{"formula": "WRu5Al4", "sg": "No. 123", "xc": "DFT-PBEsol", "lowest optical phonon at the zone centre (negative if imaginary) [cm⁻¹]": 73.72}
{"formula": "HfNbMnCo", "sg": "No. 216", "case": "neutral manganese on the cobalt site (Mn(Co)), 32-atom simulation cell", "xc": "DFT-r2SCAN", "density of states within about 0.4 eV of the Fermi level [states/eV per atom]": 0.513, "spin polarisation near the Fermi level [%]": 43.43, "net spin moment of the cell [μB]": 7.394, "largest spin moment on one atom [μB]": 1.505}
{"formula": "Zr5Ga3", "sg": "No. 140", "xc": "N12", "remark": "doubtful: it includes the strain energy of another functional's geometry", "formation energy [eV per atom]": -0.60}
{"formula": "(11-20) SnGe4S2Te3 surface", "sg": "No. 160", "case": "thickness t = 4.1 Å", "xc": "DFT (LDA)", "ionization potential [eV]": 4.95}
{"formula": "(100) BaTiNiAs2 surface", "sg": "No. 119", "case": "thickness t = 12.0 Å", "xc": "DFT-r2SCAN", "net magnetic moment [μB per atom]": 0.11}
{"formula": "ZnSiN2", "sg": "R3m", "case": "neutral Si-on-Zn antisite, 28-atom cell", "xc": "MGGAC", "computed widest gap near the Fermi level [eV]": 2.113, "computed gap between filled and empty levels [eV]": 2.113}
{"formula": "(111) manganese diantimonide surface", "sg": "No. 205", "case": "thickness t = 3.7 Å", "xc": "DFT-PBEsol", "surface energy [J/m²]": 0.58}
{"formula": "(110) VIrAl2 surface", "sg": "No. 225", "case": "thickness t = 6.4 Å", "xc": "DFT (LDA)", "surface energy [J/m²]": 2.18}
{"formula": "YScAgZn", "sg": "No. 216", "case": "mercury substitutional on zinc (Hg(Zn)), substitution level 1/8", "xc": "optB88-vdW", "remark": "doubtful: it includes the strain energy of another functional's geometry", "substitution energy [eV]": -0.69}
{"formula": "Pb6SnS7", "sg": "No. 148", "xc": "DFT-r2SCAN", "lattice constant a [Å]": 11.14, "lattice constant c [Å]": 10.31}
{"formula": "Ba3NiO4", "sg": "R-3c", "case": "Nb substituting for Ni, 1 in 4", "xc": "DFT-r2SCAN", "net spin moment of the cell [μB]": 5, "largest spin moment on one atom [μB]": 1.302}
{"formula": "(100) Sc2MnGe2 surface", "sg": "No. 127", "case": "thickness t = 13.0 Å", "xc": "DFT-r2SCAN", "remark": "not the ground state", "surface energy [J/m²]": 1.63}